- gaseous CuH(dmap), name: (1-dimethylamino-2-propoxo)hydridocopper: G0W0@ωB97X-D3(BJ)//ωB97X-D3(BJ) (remark: not checked against measurements) binding energy of occupied level 37 (counted from the highest, with levels of like energy grouped) 23.8 eV, binding energy of occupied level 38 (counted from the highest, with levels of like energy grouped) 24.2 eV, binding energy of occupied level 39 (counted from the highest, with levels of like energy grouped) 28.9 eV, binding energy of occupied level 40 (counted from the highest, with levels of like energy grouped) 29.8 eV